First-principles data

Mg monomer on W(100)
functional: DFT (PBEsol)
remark: the same calculation in r2SCAN+rVV10 missed its lab check on metal adatoms
adsorption energy relative to the free atom (negative = bound): -2.509 eV